r2SCAN meta-GGA predicts that LiVO3 (space group No. 148) has a crystal density of 3.64 g/cm^3, an E_hull (compound itself excluded from the hull) of 7 meV atom⁻¹ and an energy of cohesion of 5.48 eV per atom. When LiVO3 (monoclinic, C2/c) is measured, the density is 3.0005 g/cm³. HSEsol gives Ca7CrSn4Se16 (space group No. 12) a magnetic moment per atom of 0.1 μB/atom. r²SCAN+rVV10 gives Tl3(CO3)F (space group No. 176) a STH level depth of 2.05 eV and a self-trapped hole (STH) binding energy of 0.79 eV. r2SCAN meta-GGA gives Lu2Cu3Ga5 (space group No. 115) a cell volume per atom of 17 Å³/atom. r2SCAN meta-GGA gives the (100) face of NiRu (space group No. 123) (no spin) a γ_surf of 2.7 J m⁻². r2SCAN meta-GGA predicts that the (211) face of ZrRh3B (space group No. 221) has a γ_surf of 2.4 J m⁻². r2SCAN meta-GGA predicts that KPbVO4 (space group Pnma) has a magnetic moment per atom of 0.0 μB/atom. r2SCAN meta-GGA predicts that the (010) surface of ScZr2N3 (space group Immm) has a r2SCAN energy change on adsorption of H2 without dissociation of -0.10 eV. DFT (PBEsol) predicts that Ca5Si3 (space group No. 140) has a magnetic moment per atom of 0.0 μB/atom. r²SCAN0 predicts that ThHf7O16 (space group No. 225) has a crystal density of 10.81 g/cm^3 and an E_hull (compound itself excluded from the hull) of 113 meV atom⁻¹. r2SCAN meta-GGA predicts that Nb3Be3Ga2 (space group No. 63) has a magnetic moment per atom of 0.0 μB/atom. HSE06 hybrid DFT gives Mg2Cd3Se5 (space group I-4m2) a hole Fermi surface complexity factor (HSE06) of 0.8, a smallest principal hole effective mass (HSE06) of 0.85 m_0, a m_h* in the heaviest direction (HSE06) of 1.47 m_0, a smallest HSE06 direct gap between the top two valence bands near the band edge of 0.05 eV, an assured HSE06 complexity factor for holes of 0.8 and an assured valence-band density of states effective mass at the HSE06 level of 0.88 m_0. r2SCAN meta-GGA predicts that the (210) face of ErSi (space group No. 62) has a γ_surf of 1.2 J m⁻². r2SCAN meta-GGA predicts that the (100) face of NbNi2 (space group No. 227) has a work function of 4.3 eV. r2SCAN meta-GGA predicts that Sr3EuRhO6 (space group R-3c) has a shear modulus of 63 GPa and an elastic modulus of 159 GPa. HSE06 hybrid DFT predicts that GaSiO3 (space group No. 96) has a calculated minimum direct band gap of 4.75 eV.